{"compound": "hydroxylated monoclinic ZrO2(-111), with 4.5 bridging OH per nm²", "system": "surface Zr atom (bonded to 6 O and H, and to C of the adsorbate; 1.3 Å below the adsorbate-free surface's top heavy atom) beside intact adsorbed InMe3, coverage 0.75 per nm²", "method": "PBEsol ΔSCF on r²SCAN+rVV10 geometries", "remark": "its lab check passed, but had no case like this; a bond of the surface opens; less sure for a transition metal in a compound", "XPS chemical shift of Zr 3d5/2 from the substrate component [eV]": 0.28}
{"compound": "4H-SiC", "system": "complex formed by an interstitial O atom and Ti at the Si position, 4H polytype, charge +1, spin 1/2, on the quasi-cubic site of Si, about Cs symmetry, nucleus: Ti with 1 O at 1.93 Å and 5 C at 1.97 to 2.83 Å, part of the defect, 2.35 Å from the atom with the most spin", "method": "DD-PBE0 on HSE06 geometries", "remark": "not checked against measurements", "⁴⁷Ti quadrupolar coupling constant [MHz]": 64.3}
{"compound": "SiH₃N(CH₃)₂ on Ni/Si-terminated NiSi(111) with 1.9 Me-amd nm⁻² preadsorbed", "system": "1.54 nm² cell, Me-amd: N,N'-dimethylacetamidinate", "method": "RPBE//rev-vdW-DF2", "remark": "the same calculation in rev-vdW-DF2 missed its lab check on clean surfaces; the layer rearranges into a higher form than its reference, and a lower one may exist; an adsorbed state may be short-lived; the search may have missed a lower arrangement of the layer", "E_ads (negative if bound) [eV]": 0.43}
{"compound": "bixbyite In2O3", "space_group": "Ia-3", "system": "Au on In's site, on the In site with 6 O neighbours at a mean 2.18 Å, net spin 1 μB at charge +1 and 0 μB at charge 0, in a metastable form at charge 0", "method": "DD-r²SCAN", "remark": "one charge is never the lowest (negative U); such barriers missed their lab check, and real ones can be far lower", "classical electron trapping barrier from configuration-coordinate potential energy curves, defect charge +1 before capture [eV]": 0.01, "ΔEb for e⁻ capture (Marcus), initial charge state +1 [eV]": 0.02}
{"compound": "O_i near the interfaces of Hf₀.₅Zr₀.₅O₂ with a SiO₂ interlayer on Si(001)", "system": "1.9 Å into the amorphous Hf0.5Zr0.5O2 from interface 3, the second interface of SiO2 with Hf0.5Zr0.5O2, bonded to 1 Hf + 1 O + 1 Zr at charge 0, bonded to 1 Hf + 1 Zr at charge -2", "method": "r2SCAN", "remark": "one site in one model; shallow levels aren't counted; includes a wider rearrangement of the stack; the defect moves or rebonds away from this site; its depth differs with its charge", "charge state stable for all Fermi levels in the Si band gap [e]": -2}
{"compound": "diffusion of Mn along the Σ9 (114)[1-10] symmetric tilt grain boundary of fcc Cu", "method": "r2SCAN", "remark": "this method missed its lab check", "diffusion barrier of the Mn_CuV_Cu pair along [1-10] [eV]": 0.71, "diffusion barrier of the Mn_CuV_Cu pair along [22-1] [eV]": 0.95}
{"compound": "a-HfO₂ surface at a coverage of 6.7 OH/nm²", "system": "band of the bend of OH bonded to two Hf (the higher in wavenumber of 2 such; one mode per cell) at the reacting site after the step O-H* + SiMe3(NMe2) → O-SiMe3* + HNMe2, cell area 1.2 nm²", "method": "rev-vdW-DF2", "remark": "not checked against measurements; one small patch, and a learned potential made the glass; the product may have lower forms", "absolute IR intensity A per cell (E-field perpendicular to the surface) [km/mol]": 7.7}
{"compound": "unsupported 6-cation-layer (100) slab cleaved from ferroelectric o-Hf₀.₅Zr₀.₅O₂ (Pca21)", "system": "polar axis c, Hf and Zr in alternate planes, 1×2 cell, bare, doped with 1 Ce for Hf per 51 Å² cell, dopants in the second cation layer at the face with the lower vacuum level before doping", "method": "one-shot HSE06 on r²SCAN+rVV10 orbitals and geometries", "remark": "not checked against measurements", "dopant solution energy per Ce atom, fluorite CeO₂ consumed and monoclinic HfO₂ released [eV per Ce]": 0.447}
{"compound": "Mg on Ga's site with added H near the interface of Al2O3 on GaN(0001)", "system": "Ga-face GaN(0001)/Al₂O₃, interface no. 1, 0.6 Å on the GaN side", "method": "r2SCAN", "remark": "one site in one model; not checked against measurements", "binding energy of H referenced to interstitial H (5.1 Å into GaN), Fermi energy at the VBM of GaN, positive = bound [eV]": 1.51, "E_bind(H) w.r.t. H_i 5.1 Å into GaN, positive if bound, EF = E_midgap of GaN [eV]": 1.51, "H binding energy, interstitial reference 5.1 Å into the GaN (positive = bound), n-type limit with EF at the GaN CBM [eV]": 1.29}
{"compound": "thermal atomic layer deposition of NiSi₂ on the silicon-terminated (111) surface of NiSi₂ from Ni(TMEDA)Cl₂ followed by SiH₂I₂", "system": "doses: 10 Pa for 2 s then 100 Pa for 10 s, with 5 s purges, tmeda: tetramethylethylenediamine", "method": "a mean-field microkinetic model on RPBE//rev-vdW-DF2 (worse than guessing on published processes)", "remark": "this model missed its lab check; growth from the precursor alone may be false; the model has no sink for the precursor's carbon, so any that stays limits growth; the precursor may be bound too weakly, as this method favours another spin; saturation is unsure, as dense layers rebuild the surface; no growth of NiSi2; that may be false, as this functional puts deposition too far uphill", "net GPC (Ni, 300 °C) [atoms/nm²]": 0.00, "net GPC (Si, 300 °C) [atoms/nm²]": 0.00, "net GPC (Ni, 400 °C) [atoms/nm²]": 0.048, "net GPC (Si, 400 °C) [atoms/nm²]": 0.00}
{"compound": "inward diffusion of F at the Si/Ti-terminated TiSi(210) surface", "system": "axes b < c < a, 1.0 F atoms/nm², from its most stable site up to 2.15 Å deep to that 2.15 to 4.3 Å deep", "method": "r²SCAN+rVV10 + harmonic transition-state theory on rescaled rev-vdW-DF2 geometries and vibrations", "remark": "not checked against measurements; a host atom moved far off its site; the saddle leads to a state with a displaced host atom", "log₁₀[k(200 °C)/s⁻¹]": 0.4, "log₁₀[k(300 °C)/s⁻¹]": 2.5, "log₁₀[k(400 °C)/s⁻¹]": 4.0}
{"compound": "cubic Rh", "space_group": "Fm-3m", "system": "cleavage along a (111) plane doped with Au at Rh sites, Γ_Au = 4.0 nm⁻² (1 per 4 primitive 2D cells), cell charge q = 0, cleaved between atomic planes spaced by 2.19 Å", "method": "RPBE on rescaled r²SCAN geometries", "remark": "not checked against measurements; may be of another magnetic state", "change in rigid work of separation per Au atom relative to the pure crystal [eV]": -0.89, "rigid-block cohesive strength estimated at the separation of maximum traction in r2SCAN [GPa]": 25.7, "estimated change in peak cohesive stress (σ_max − σ_max,pure)/σ_max,pure at the r2SCAN peak-traction opening [%]": -13.8}
{"compound": "alpha-cristobalite SiO₂ (101) surface, single silanol coverage 4.9 /nm²", "system": "reaction O-Cu(hfac)* + H2 → O-CuH* + Hhfac (co-reactant's ligand exchange; following O-H* + Cu(hfac)2 → O-Cu(hfac)* + Hhfac; the grafted Cu is bonded to one O of the surface), 1.63 nm² surface cell", "method": "r²SCAN+rVV10", "net charge of the reacting Cu atom from Bader analysis of the transition state [e]": 1.13}
{"compound": "GaN", "system": "complex formed by an interstitial F atom and Mn at the Ga position, charge 0, spin 3/2, about Cs symmetry, nucleus: Ga with 4 N at 1.95 to 2.05 Å and 1 F at 2.04 Å, 3.15 Å from the atom with the most spin, mean of 2 alike", "method": "PBEsol on HSE06 geometries", "⁶⁹Ga nuclear quadrupole coupling eQV_zz/h [MHz]": 12.6, "integrated spin magnetization in the atom's Voronoi volume [electrons]": 0.009}
{"compound": "monoclinic As₂Se₃", "space_group": "C2/m", "system": "Nb at the As position, 4i Wyckoff site, 6 Se neighbours, mean distance 2.68 Å", "method": "r²SCAN+rVV10 with HSE06 band edges", "remark": "a charge may not be stable; this method missed its lab check", "q_min (lowest stable charge state) [e]": -2}
{"compound": "cleavage of the Ge–O bond by H₃PO₄ in water for the Ge(OH)₃-OGe(OH)₃ cluster model of GeO₂", "system": "6 additional explicit H₂O, etchant at 1 mol L⁻¹, associative reaction path", "method": "ωB97M-V/SMD//B3LYP-D4", "remark": "this method missed its lab check; no saddle was found, so a constrained structure stands in for it", "ΔG‡ for Ge-O bond cleavage via TS3 measured from the separated reactants at 25 °C [kJ mol⁻¹]": 29.9}